Calculated properties

r2SCAN predicts that In6GaP6Sb [R3m] has a formation energy of -0.31 eV/atom. r2SCAN gives YAlO2S [P4mm] (-1.2% biaxial strain parallel to (001)) a median energy of the optical transitions of 8.464 eV, an energy relative to the unstrained cell of 4.568 meV/atom and a mean in-plane stress, positive in tension of -4.100 GPa. PBEsol predicts that Ru2Hf2C3 [C2/m] (+0.75% uniaxial strain parallel to [001]) has a volume of 12.3 Å³/atom. PET-OMAD-S (machine-learned potential) predicts that Ca2Ag [I4/mcm] has a shear modulus (Hill average) of 16.09 GPa, a Young's modulus (Hill average) of 40.88 GPa, an elastic constant C11 of 52.47 GPa, an elastic constant C12 of 21.29 GPa, an elastic constant C13 of 19.11 GPa and an elastic constant C33 of 44.19 GPa. HSE06 predicts that Ca2Si3O8 [C2/m] (+0.5% biaxial strain parallel to (001)) has a volume of 10.4 Å³/atom. r2SCAN+rVV10 gives Ru4RhNi [P3m1] (at 2.5 GPa) a density of states within about 0.2 eV of the Fermi level of 0.957 states/eV per atom. PBEsol gives Ba4PbSeI2 [P2/m] (-4.5% biaxial strain parallel to (001)) a volume of 39.5 Å³/atom. PBEsol gives epsilon-iron (FM configuration) a lattice constant a of 2.428 Å, a lattice constant c of 3.836 Å, a density of 9.470 g/cm³ and a mean distance to the nearest neighbour of 2.376 Å. As measured, Fe (α (bcc), Im-3m) has a density of 7.86 g/cm³. SevenNet-l3i5 (machine-learned potential) predicts that La3Mg4Sc [P4/mmm] has a formation energy of -0.09 eV/atom. r2SCAN+rVV10 predicts that YNi4B [P6/mmm] (at a pressure of 2.5 GPa) has a density of states within about 0.4 eV of the Fermi level of 0.550 states/eV per atom. MACE-MPA-0 (machine-learned potential) predicts that Hg2Cd3Se4Te [Imm2] (+1% biaxial strain parallel to (100)) has an energy relative to the unstrained cell of 1.237 meV/atom and a mean in-plane stress, positive in tension of 0.623 GPa. r2SCAN gives SrPtSb [P6_3/mmc] a density of states within about 0.2 eV of the Fermi level of 0.772 states/eV per atom.